DFT-r2SCAN run on missing O atom near the SiO2-on-Si3N4 interface, 2-coordinated site (all Si) in amorphous SiO2, 5.2 Å away from interface 2 (remark: one site in one model; one charge is only metastable; not converged with the cell's size; the same calculation in HSE06 missed its lab check) finished: trap energy ET − EV for the +2/0 transition, with respect to the a-Si3N4 valence band = -0.14 eV